| Compound | Case | Method | Remark | Result |
|---|---|---|---|---|
| 2H-stacked MoSe2 (P63/mmc) in which chlorine substitutes for 2.08% of the selenium atoms (impurity density 6.7×10²⁰ cm⁻³) | layered bulk, neutral dopants in a periodic supercell, undoped r2SCAN+rVV10 lattice parameters, without SOC | LAK on r2SCAN+rVV10 geometries | not checked against measurements | energy of the conduction valley at 0.25 of the way from K to H relative to the band edge (undoped host) 0.172 eV; change on doping in the energy of the conduction valley at 0.25 of the way from K to H relative to the band edge 0.052 eV; depth of the valence valley at K below the valence band edge (undoped host) 0.315 eV; change on doping in the depth of the valence valley at K below the valence band edge -0.003 eV |
| 2H-stacked WS2 (P63/mmc) in which phosphorus substitutes for 2.08% of the sulfur atoms (impurity density 7.7×10²⁰ cm⁻³) | layered bulk, neutral dopants in a periodic supercell, undoped r2SCAN+rVV10 lattice parameters, without SOC | TASK on r2SCAN+rVV10 geometries | not checked against measurements | energy of the conduction valley at 0.25 of the way from K to H relative to the band edge (undoped host) 0.022 eV; change on doping in the energy of the conduction valley at 0.25 of the way from K to H relative to the band edge 0.010 eV |
| 2H-WS2 (P63/mmc) with Br on 6.25% of the S sites (2.3×10²¹ cm⁻³) | bulk layered crystal, periodic array of neutral dopants, at the undoped r2SCAN+rVV10 lattice, no spin-orbit coupling | HSE06 on r2SCAN+rVV10 geometries | not checked against measurements | energy of the conduction valley at 0.25 of the way from K to H relative to the band edge (undoped host) 0.125 eV; change on doping in the energy of the conduction valley at 0.25 of the way from K to H relative to the band edge 0.342 eV |
| 2H-stacked MoSe2 (P63/mmc) in which rhenium substitutes for 2% of the molybdenum atoms (impurity density 3.2×10²⁰ cm⁻³) | layered bulk, neutral dopants in a periodic supercell, undoped r2SCAN+rVV10 lattice parameters, without SOC | r2SCAN on r2SCAN+rVV10 geometries | not checked against measurements | energy of the conduction valley at 0.25 of the way from K to H relative to the band edge (undoped host) 0.179 eV; change on doping in the energy of the conduction valley at 0.25 of the way from K to H relative to the band edge -0.006 eV; depth of the valence valley at K below the valence band edge (undoped host) 0.323 eV; change on doping in the depth of the valence valley at K below the valence band edge -0.003 eV |
| 2H-MoSe2 (P63/mmc) containing 2.0×10²¹ cm⁻³ substitutional P_Se defects (6.25% of Se sites) | layered bulk, neutral dopants in a periodic supercell, undoped r2SCAN+rVV10 lattice parameters, without SOC | HSE06 on r2SCAN+rVV10 geometries | not checked against measurements; its carriers are neither clearly free nor bound | energy of the conduction valley at 0.25 of the way from K to H relative to the band edge (undoped host) 0.171 eV; change on doping in the energy of the conduction valley at 0.25 of the way from K to H relative to the band edge -0.050 eV; depth of the valence valley at K below the valence band edge (undoped host) 0.274 eV |